According to optB88-vdW//r2SCAN+rVV10, the reaction [S]* + SiH2I2 → I* + [S]SiH2I* at a full inhibitor layer of butanethiol (bound by BuSH → C4H9* + S* + ½ H2; 2.7 per nm²) on bare W(110) surface (1.48 nm² cell) (remark: not checked against measurements) has a ΔE‡ relative to the separated reactants of -0.19 eV, an Ea from the adsorbed state of 0.53 eV, a reaction energy from the separated reactants to the adsorbed products of -0.57 eV and a reaction energy between isolated reactants and isolated products of 3.07 eV. According to r2SCAN+rVV10, the reaction HfCl4 → HfCl3* + Cl* at a full inhibitor layer of 2,2,6,6-tetramethyl-3,5-heptanedione (enol) (bound by Hthd → C11H19O2* + ½ H2; 1.9 per nm²), less one molecule per cell, on bare Ru(0001) surface (1.57 nm² cell) (remark: not checked against measurements) has a ΔE‡ relative to the separated reactants of -2.84 eV, an Ea from the adsorbed state of 0.21 eV, a ΔETS, inhibited minus uninhibited surface, each at its best site of -0.02 eV and a reaction energy from the separated reactants to the adsorbed products of -2.91 eV. At the ωB97M-V//r2SCAN+rVV10 level, the reaction O-H* + MoO2Cl2 → O-MoO2Cl* + HCl at a full inhibitor layer of 1,2,4-triazole (bound by triazole + OH* → C2H2N3* + H2O; 3.4 per nm²), less one molecule per cell, on amorphous SiO2 with 4.1 OH per nm² (1.45 nm² cell) (remark: not checked against measurements; one patch of a glass that a learned potential made; the slab has a lower form) shows a ΔE‡ relative to the separated reactants of -0.13 eV, an Ea from the adsorbed state of 1.02 eV and a reaction energy between isolated reactants and isolated products of -0.01 eV. At the HSE06-D3(BJ)//r2SCAN+rVV10 level, the reaction N-H* + Hf(NMe2)4 → N-Hf(NMe2)3* + HNMe2 (Hf(NMe2)4 = tetrakis(dimethylamido)hafnium) at a full inhibitor layer of butanal (bound by butanal → C4H8O*; 0.9 per nm²) on a-Si3N4 surface bearing 4.3 NH2 groups and 4.3 NH groups per nm² (1.16 nm² cell) (remark: not checked against measurements; its edge-sharing tetrahedra may be unusually reactive; one patch of a glass that a learned potential made; the slab has a lower form) shows a ΔE‡ relative to the separated reactants of -0.92 eV, an Ea from the adsorbed state of 0.29 eV, a ΔETS, inhibited minus uninhibited surface, each at its best site of 0.01 eV, a reaction energy from the separated reactants to the adsorbed products of -1.05 eV and a reaction energy between isolated reactants and isolated products of -1.20 eV. At the r2SCAN+rVV10 level, the reaction O-H* + HfI4 → O-HfI3* + HI at a full inhibitor layer of ethanol (bound by EtOH + OH* → C2H5O* + H2O; 5.9 per nm²) on a-HfO2 with a surface OH coverage of 6.7 per nm² (1.19 nm² cell) (remark: not checked against measurements; a lower path may exist; an unconfirmed saddle; one patch of a glass that a learned potential made) shows a ΔE‡ relative to the separated reactants of 0.09 eV, an Ea from the adsorbed state of 0.79 eV and a ΔETS, inhibited minus uninhibited surface, each at its best site of 2.23 eV. According to rev-vdW-DF2//r2SCAN+rVV10, the reaction [C4H9S]* + Mo(NtBu)2(NMe2)2 → NMe2* + [C4H9S]Mo(NtBu)2(NMe2) (Mo(NtBu)2(NMe2)2 = bis(tert-butylimido)bis(dimethylamido)molybdenum) at a full inhibitor layer of butanethiol (bound by BuSH → C4H9S* + ½ H2; 5.6 per nm²) on bare TiN(100) (1.78 nm² cell) (remark: not checked against measurements; from a constrained structure, not a true saddle; the reference layer relaxed to a lower form) has a ΔE‡ relative to the separated reactants of 8.24 eV and an Ea from the adsorbed state of 8.75 eV. At the ωB97M-V//r2SCAN+rVV10 level, the reaction benzotriazole → C6H4N3* + H* (by N-H scission) on a-Al2O3 with a surface OH coverage of 7.2 per nm² (1.11 nm² cell) (remark: r2SCAN+rVV10 missed its lab check on barriers; a higher saddle may lie on the way; one patch of a glass that a learned potential made; other bonds change too; the slab has a lower form) shows a ΔE‡ relative to the separated reactants of -0.95 eV. According to r2SCAN+rVV10, the reaction Si-O + NH3 → Si-NH2 + H-O of one molecule with one Si-O bond in glassy Al2SiO5 (at one 1.57 Å bond picked for a low transition state, with the attacked Si bonded to 4 O, and the leaving O to 1 Si and 1 Al at an angle of 147° to the bond) (remark: barely checked against measurements; a learned potential made the glass; other bonds change too; probably about 0.2 eV too low, to judge by coupled cluster on molecules; the search is unsure in glasses with a metal; the attacked bond doesn't fully break) has a transition state energy ETS (referenced to the free gas and pristine glass) of 0.63 eV. At the optB88-vdW//r2SCAN+rVV10 level, the reaction Mo(CO)6 → Mo(CO)5* + CO* at a full inhibitor layer of HCOOH (bound by HCOOH → CHO2* + ½ H2; 7.2 per nm²) on bare Mo(110) surface (1.54 nm² cell) (remark: not checked against measurements; the inhibitors move aside, over an unknown barrier) shows a ΔE‡ relative to the separated reactants of 2.80 eV, an Ea from the adsorbed state of 3.28 eV, a ΔETS, inhibited minus uninhibited surface, each at its best site of 7.12 eV and a reaction energy from the separated reactants to the adsorbed products of 0.94 eV.